r2SCAN+rVV10 gives the reaction O-H* + WF6 → O-WF5* + HF (first ligand exchange) on hydroxylated monoclinic HfO2(-111), with 2.3 terminal OH, 2.3 bridging OH and 2.3 H2O per nm² (1.31 nm² cell) a ΔZPE‡ relative to the adsorbed pre-reaction complex of -0.02 eV and a zero-point energy of the transition state relative to that of the isolated reactants of 0.04 eV.
r2SCAN ΔSCF on r2SCAN+rVV10 geometries gives a Zr atom (bonded to 3 N and 5 C, and to Si of the surface) of intact adsorbed ZrCp(NMe2)3 on clean (001) face of TiSi2 in the C54 structure (coverage 0.64 per nm²) (remark: not checked against measurements; the thin slab distorts; the surface is metastable, as it has a lower form; at best metastable, as a reacted form is lower; less sure for a transition metal in a compound) a core-level Zr 3d5/2 binding-energy shift (relative to Zr bonded to 3 N and 5 C in gaseous ZrCp(NMe2)3, after adding the adsorbate-free surface's work function) of -0.64 eV, an initial-state part of the Zr 3d5/2 shift (relative to Zr bonded to 3 N and 5 C in gaseous ZrCp(NMe2)3, after adding the adsorbate-free surface's work function) of 2.28 eV and a final-state (screening) part of the Zr 3d5/2 shift (relative to Zr bonded to 3 N and 5 C in gaseous ZrCp(NMe2)3, after adding the adsorbate-free surface's work function) of -2.92 eV.